Simulation summary

We ran r2SCAN+rVV10 on wurtzite GaN with 2.08% of the anions replaced by P (stress-free, Ga48PN47 cell) (remark: not checked against measurements) and found that its electromechanical coupling kt² is 1.5 %.

We ran HSE on Li/Ga co-substituted wurtzite ZnO with cation-site fractions of 16.7% Li and 16.7% Ga (stress-free, one quasi-random Zn32Li8Ga8O48 cell) (remark: not checked against measurements) and found that its electromechanical coupling kt² is 8.0 %.

When Ca/Sn co-substituted wurtzite AlN with cation-site fractions of 25% Ca and 25% Sn (stress-free, one quasi-random Al24Ca12Sn12N48 cell) is calculated with HSE (remark: the same calculation in r2SCAN+rVV10 missed its lab check), the electromechanical coupling kt² is 9.4 %.

When wurtzite ZnO with 8.33% Cd on the cation sublattice ((0001) film at +3% biaxial strain, one quasi-random Zn44Cd4O48 cell) is calculated with r2SCAN+rVV10 (remark: not checked against measurements), the electromechanical coupling kt² is 20.3 %.

When wurtzite ZnS with 33.3% Mg on the cation sublattice (stress-free, one quasi-random Zn32Mg16S48 cell) is calculated with GGA-PBEsol (remark: not checked against measurements), the electromechanical coupling kt² is 1.4 %.

When Mg/Sn co-substituted wurtzite GaN with cation-site fractions of 12.5% Mg and 12.5% Sn (stress-free, one quasi-random Ga36Mg6Sn6N48 cell) is calculated with r²SCAN (remark: not checked against measurements), the electromechanical coupling kt² is 2.8 %.